DFT results

We ran DD-PBE0 on HSE06 geometries on the C(i) defect in low quartz (silicon dioxide) (charge +1, spin 1/2, about C1 symmetry, nucleus: Si with 3 O at 1.58 Å and 1 C at 1.97 Å, 2.69 Å from the atom with the most spin) (remark: a lower, rearranged state exists) and found that its Voronoi spin population of the atom is 0.097 electrons. We ran PBE0-D3(BJ)//ωB97X-D3(BJ) on the reactant complex of the gas-phase ligand exchange Ni(EtCp)2 + AlH3 → NiH(EtCp) + AlH2(EtCp) (triplet) (remark: not checked against measurements) and found that its enthalpy relative to the separated reactants at 298 K is -61.3 kJ mol⁻¹. When the initial uptake of tricarbonyl(trimethylenemethane)ruthenium with no inhibitor on bare Ru(0001) versus amorphous SiO2 with 4.1 OH per nm² (precursor at 10 Pa) is calculated with transition-state theory on optB88-vdW//r2SCAN+rVV10 (no better than guessing on published processes) (remark: r2SCAN+rVV10 missed its lab check on sticking probabilities; first steps on ideal surfaces, not a film's selectivity; one patch of a glass that a learned potential made; the limits are for a further step that takes 1 s or no time; the reference surface relaxed to a lower form; the slab has a lower form; this approach missed its lab check on selectivity; uptake on Ru(0001) may be too high), the minimum log10 ratio of the uptake rate on Ru(0001) to that on SiO2 at 250 °C is 4.7, the minimum log10 ratio of the uptake rate on Ru(0001) to that on SiO2 at 350 °C is 4.8, the upper bound on log10 of the uptake-rate ratio, Ru(0001) to SiO2, at 250 °C is 6.9 and the upper bound on log10 of the uptake-rate ratio, Ru(0001) to SiO2, at 350 °C is 8.7. When LuZn12 (I4/mmm) (r2SCAN structure) is calculated with r2SCAN + SOC + Boltzmann transport with a constant mean free path (remark: not checked against measurements), the three-axis-averaged transverse orbital Δρ/ρ(0) at Bℓ = 100 T nm (ℓ the mean free path) is 3.0 %, the three-axis-averaged transverse orbital Δρ/ρ(0) at Bℓ = 1000 T nm (ℓ the mean free path) is 74 %, the longitudinal Lorentz-force magnetoresistance Δρ/ρ0 (three-axis mean, B × mean free path = 100 T nm) is 1.9 % and the longitudinal Lorentz-force magnetoresistance Δρ/ρ0 (three-axis mean, B × mean free path = 1000 T nm) is 31 %. We ran PBE0-D3(BJ)//ωB97X-D3(BJ) on dissociative ionization of gas-phase OsO2Cl2 by electron impact to give OsOCl2⁺ + O + 2e⁻ (remark: not checked against measurements) and found that its thermochemical onset at 0 K is 13.73 eV. When gaseous Cu(PF3) (name: (trifluorophosphine)copper) is calculated with ωB97M-V//ωB97X-D3(BJ), the Cu 4s character of the vertically ionized orbital is 72 %, the P 3s character of the vertically ionized orbital is 12 %, the fraction of the orbital vacated by vertical ionization not spanned by the occupied free-atom shells is 12 % and the RMS radius of the orbital vacated by vertical ionization is 1.8 angstrom. When the Pd(Si) defect in 4H-silicon carbide (P63mc) (in its lowest form at each charge) is calculated with r2SCAN meta-GGA (remark: not checked against measurements), the (0/-) defect level above the top of the valence band is 1.28 eV, the pressure derivative of the (0/-1) level position above the valence-band maximum is 6 meV/GPa and the pressure dependence of the (0/-1) level depth below EC, d(EC − ET)/dP is -4 meV/GPa. We ran PBEsol + non-self-consistent spin-orbit coupling on rescaled r2SCAN geometries on an unsupported (100) film with a thickness of 1.73 nm, made of cubic iridium (Ir) (Fm-3m) (9 atomic layers, 300 K, current along [001]) (remark: not checked against measurements) and found that its Sharvin conductance per unit width is 33.4 G₀/nm, its area-specific ballistic conductance G_bal/A is 1.50 ×10¹⁵ S/m², its ballistic conductance per area normalized to the bulk value is 0.770 and its CRTA conductivity divided by the bulk value at identical τ is 0.593.